{"formula": "Cu3Sn", "sg": "Pm-3m", "xc": "r²SCAN+D3(BJ)", "D(E) averaged from about 0.2 eV below to about 0.2 eV above E_F [states/eV per atom]": 0.271, "average v_F [10⁵ m/s]": 11.17}
{"formula": "Ni2AgGa2", "sg": "P-3m1", "xc": "r²SCAN-L", "D(E) averaged from about 0.2 eV below to about 0.2 eV above E_F [states/eV per atom]": 0.466}
{"formula": "CaTiCu2Ge", "sg": "I-4m2", "xc": "r²SCAN", "D(E) averaged from about 0.2 eV below to about 0.2 eV above E_F [states/eV per atom]": 0.507, "orientationally averaged unscreened plasma frequency [eV]": 2.415, "ω_p (basal plane) [eV]": 2.837, "Drude ħω_p (c-axis component) [eV]": 1.184, "direction-averaged resistivity scaling figure of merit (ρ_0λ) [10⁻¹⁶ Ω m²]": 25.38, "product of resistivity and electron mean free path in the ab plane [10⁻¹⁶ Ω m²]": 18.87}
{"formula": "orthorhombic copper monotelluride", "xc": "LDA", "remark": "doubtful", "D(E) averaged from about 0.2 eV below to about 0.2 eV above E_F [states/eV per atom]": 0.351}
{"formula": "WRh", "sg": "Pmma", "xc": "HSE06", "D(E) averaged from about 0.2 eV below to about 0.2 eV above E_F [states/eV per atom]": 0.571, "average v_F [10⁵ m/s]": 6.078}
{"formula": "MoIr", "sg": "Amm2", "xc": "HSE06", "D(E) averaged from about 0.2 eV below to about 0.2 eV above E_F [states/eV per atom]": 0.535}
{"formula": "ordered Ga0.8In0.2", "sg": "C2/m", "xc": "r²SCAN", "D(E) averaged from about 0.2 eV below to about 0.2 eV above E_F [states/eV per atom]": 0.307, "orientationally averaged unscreened plasma frequency [eV]": 6.745, "direction-averaged resistivity scaling figure of merit (ρ_0λ) [10⁻¹⁶ Ω m²]": 12.66}
{"formula": "Hf6TeSe3", "sg": "Amm2", "xc": "rev-vdW-DF2", "D(E) averaged from about 0.2 eV below to about 0.2 eV above E_F [states/eV per atom]": 0.322}